Ti2PbSrO6 (P4/mmm, No. 123) by r2SCAN with the gap of HSE06, with independent particles → film extinction coefficient at 633 nm 0.00, refractive index n of the film at 633 nm 2.53
MgCu5O8 (I-4m2, No. 119) by r2SCAN+U → atomic volume 10.1 A^3/atom
Al2GaN3 (Cmc2_1, No. 36), temperature: 300, mass of: N, mass: 5.4 by Boltzmann equation in r2SCAN, with N's mass set to 5.4 → share of κ_lat due to interband phonon tunnelling at room temperature (r2SCAN, Boltzmann equation, mass substitution on one element) 0.06 %, Γ_4ph/Γ_total of heat-carrying phonons at room temperature (r2SCAN, BTE, mass of one element changed) 1.4 %, phonon MFP at 50% κL accumulation at room temperature from the r2SCAN BTE with the atomic mass of one element modified 956.7 nm, κL along a at room temperature (BTE, r2SCAN, one element's mass modified) 159.04 W m-1 K-1, phonon thermal conductivity along the b axis at room temperature from r²SCAN Boltzmann transport calculations with the mass of one atomic species modified 163.31 W m-1 K-1, c-axis lattice thermal conductivity at room temperature from the Boltzmann transport equation in r2SCAN with the atomic mass of one element altered 174.82 W m-1 K-1
Pd7Nb (I4/mmm, No. 139) by isotropic Eliashberg theory in r2SCAN → isotropic Eliashberg Tc 0.0 K
Pd2LaSi (Pnma, No. 62) by Meep, on r2SCAN → photomask dense-line image contrast 95.0 %, mask-induced best-focus difference between two pitches 7.7 nm
Ti3ScN4 (Cmmm, No. 65) by r2SCAN meta-GGA → bulk modulus B 274 GPa
GeV2O6 (P-1, No. 2) by HSE06 hybrid DFT → phonon MFP at 50% of cumulative κL at room temperature from the HSE06 Boltzmann transport equation 33.0 nm, relative contribution of four-phonon processes to the scattering of heat-carrying modes at room temperature, from the Boltzmann transport equation with HSE06 5.1 %
Ta3Zn3N (Fd-3m), (211) surface by r2SCAN meta-GGA → γ_surf 2.26 J/m2
Ir2Ac5O12 (C2/m, No. 12) by r2SCAN meta-GGA → G 51 GPa, Young's modulus 135 GPa
NiCa3Li (P2_1/m, No. 11) by r2SCAN meta-GGA → bulk modulus B 20 GPa
osmium ditelluride (Pnnm, No. 58) by r2SCAN meta-GGA → calculated bandgap 0.75 eV
ZnCdMg14O16 (P4/mmm, No. 123) by AMSET without the carriers' screening of phonons (r2SCAN's bands fitted to HSE06's, with spin-orbit coupling) → polar optical phonon (POP) fraction of intrinsic electron scattering at 900 K 99 %, AMSET peak σS² along the most favourable axis divided by σS² along the least favourable axis at equal n-type doping and 900 K 1.1, (S²σ)_max along the best-performing axis (n-type, T = 900 K, AMSET) 2.0 μW/(cm K²), electrical conductivity at an electron concentration of 10¹⁹ cm⁻³ and 900 K (AMSET) 16 S/cm, electron mobility at n = 10¹⁹ cm⁻³ and 900 K (AMSET) 10 cm²/(V s)
chalcopyrite silver selenogallate by strained cells' levels (r2SCAN, without spin-orbit coupling) → conduction-band deformation potential 5.4 eV
TcSc3 (P6_3/mmc, No. 194) by r2SCAN meta-GGA → Ep,mid/Ep,max of the three principal plasma energies 0.93, solar absorptance of a flat surface 38 %, T_vis (daylight, 200 nm thick film) 0.00 %, localised surface plasmon Q factor (−ε1/ε2) for 555 nm light 0.21, R at 555 nm 60 %, polarization-dependent reflectance difference (555 nm) 4 points
Ti6InBi (Amm2) by DFT (PBEsol) → net magnetization 0.00 Bohr magnetons per atom
GaMgCuTe3 (Cm, No. 8) by r2SCAN+rVV10 → calculated bandgap 0.66 eV